GaS (P6_3/mmc, no. 194), β-GaS structure, uniaxial tensile stress along [0001]
functional: r2SCAN+rVV10
remark: the structure may change to another form before the highest stress
interatomic distance for the most elongated Ga–Ga neighbor pair under 4.4% tensile strain: 2.446 angstrom
interatomic distance for the most elongated Ga–Ga neighbor pair under 5% tensile strain: 2.447 angstrom
interatomic distance for the most elongated Ga–Ga neighbor pair under 5.6% tensile strain: 2.447 angstrom
interatomic distance for the most elongated Ga–Ga neighbor pair under 6.2% tensile strain: 2.448 angstrom
interatomic distance for the most elongated Ga–Ga neighbor pair under 6.7% tensile strain: 2.448 angstrom
interatomic distance for the most elongated Ga–Ga neighbor pair under 7.5% tensile strain: 2.448 angstrom

amorphous In-Ga-Zn-O (In:Ga:Zn = 2:1:3), O atom (bonded to 2 In and 2 Zn; 3.79 Å from the defect) at an O vacancy (charge 0; the missing O was bonded to 2 In and 2 Zn; nearest metals Zn at 1.4 Å, In at 1.8 Å, Zn at 1.9 Å, In at 2.5 Å and In at 3.5 Å)
functional: r²SCAN
remark: such values missed their lab check; a learned potential made the glass
¹⁷O QCC (C_Q): 2.44 MHz
EFG asymmetry parameter η: 0.46

(2×1) Ge(100) with one hydrogen atom chemisorbed on each atom of the surface dimers, etch step (*Ge)2(*GeH)Ge• + Cl2(g) → (*Ge)2(*GeH)GeCl + Cl(g) (the dangling bond taking Cl from Cl2), 1.28 nm² supercell
functional: r2SCAN+rVV10
remark: without the halogen atom's spin-orbit coupling
change in zero-point energy upon adsorption, before reaction: 0.01 eV

gas-phase dissociative electron attachment e⁻ + AsH(OiPr)2 → AsH(OiPr)⁻ + OiPr
functional: B2GP-PLYP-D3(BJ)//ωB97X-D3(BJ)
remark: not checked against measurements
thermochemical threshold at 0 K: 2.24 eV